Computed values

| crystal | system | theory | remark | result |
|---|---|---|---|---|
| zinc blende AlN doped with 41.7% Er on the cation sites | stress-free, one quasi-random Al28Er20N48 cell | DFT-PBEsol | not checked against measurements | lattice constant a 4.702 Å |
| 4-monolayer WS₂ film in the AbA/BcB/CaC/AbA configuration | sites lettered from the bottom, anions in capitals, doped by two symmetric gates, carriers at 300 K, atoms held fixed | r2SCAN+rVV10 | not checked against measurements | share of the carriers on layer 1 from the bottom with 3×10¹³ holes per cm² 0.13; share of the carriers on layer 2 from the bottom with 3×10¹³ holes per cm² 0.28; share of the carriers on layer 3 from the bottom with 3×10¹³ holes per cm² 0.35; share of the carriers on layer 4 from the bottom with 3×10¹³ holes per cm² 0.23; share of the carriers on layer 1 from the bottom with 1×10¹³ holes per cm² 0.07; share of the carriers on layer 2 from the bottom with 1×10¹³ holes per cm² 0.30 |